Computed values

We ran DFT-r2SCAN on CuZn2Ga in P4/mmm and found that its DOS at the Fermi level is 0.27 per eV per atom. When La5Se5S in #12 is calculated with r2SCAN+rVV10, the DOS at the Fermi level is 0.38 per eV per atom. We ran r2SCAN+rVV10 on RhVTe4 in #8 and found that its DOS at the Fermi level is 0.49 per eV per atom. We ran r2SCAN+rVV10 on ZrTe4 in P4/mcc and found that its DOS at the Fermi level is 0.24 per eV per atom.